r2SCAN+rVV10 run on otherwise H-saturated Si(001)(2×1), reaction SiHCl3(g) → SiHCl2* + Cl* (dissociative adsorption; SiHCl2 goes to the Sn atom and Cl to the Si atom) at the two atoms of one dimer (bare Si and bare Sn), in-plane supercell area 2.36 nm² (remark: not checked against measurements) finished: adsorption energy before reaction, E(adsorbed) − E(separated) = -0.40 eV, E(product) − E(separated reactants) = -1.86 eV